First-principles data

Q: What does RPBE on rescaled r2SCAN geometries give for a pair of substitutional silver (replacing copper) and interstitial carbon atoms in copper (#225) (108-site supercell) (remark: not checked against measurements)?
A: The binding energy (of the most stable configuration found, positive if they attract) is 0.070 eV.

Task: estimate the RPBE on rescaled r2SCAN geometries result for the F-O pair (F off-centre on a vacant Al site and interstitial O) in Al (Fm-3m) (108-site supercell, 2.67 Å apart, sharing no host neighbours, F beside 3 Al, O beside 3 Al) (remark: not checked against measurements; takes r2SCAN's k-mesh correction, which is too large for this functional; may include binding to the vacancy beside F; the interaction reaches far, so further shells and periodic images may matter).
Answer: binding energy (positive if they attract) 0.284 eV